DFT (r2SCAN) run on Ta2WCN2 (space group Amm2) finished: total magnetic moment per atom = 0.00 μB/atom
r2SCAN+rVV10 run on AgPd5Se (space group P4/mmm) finished: total magnetic moment per atom = 0.00 μB/atom
DFT (r2SCAN) run on ε-Cu3Sb (space group Pmmn) finished: total magnetic moment per atom = 0.00 μB/atom
hybrid DFT (HSE06) run on GePdS3 (space group C2/m) finished: total magnetic moment per atom = 0.00 μB/atom
DFT (r2SCAN) run on SrUO4 (space group Pbcm) finished: total magnetic moment per atom = 0.00 μB/atom
hybrid DFT (HSE06) run on AlCd2InS4 (space group I-42m) finished: total magnetic moment per atom = 0.00 μB/atom
r2SCAN+rVV10 run on BaIn2Te4 (space group C222) finished: total magnetic moment per atom = 0.00 μB/atom
r2SCAN+D4 run on HoO(IO3) (space group Pca21) (remark: 4f moments left out) finished: total magnetic moment per atom = 0.00 μB/atom
r2SCAN+rVV10 run on antimony sesquioxide (space group P-3c1) finished: total magnetic moment per atom = 0.00 μB/atom
r2SCAN+rVV10 run on FHLi2O (space group I4mm) finished: total magnetic moment per atom = 0.00 μB/atom
DFT (r2SCAN) run on B2ScTc (space group Amm2) finished: total magnetic moment per atom = 0.00 μB/atom
DFT (r2SCAN) run on KMoO4Rb (space group C2/m) finished: total magnetic moment per atom = 0.00 μB/atom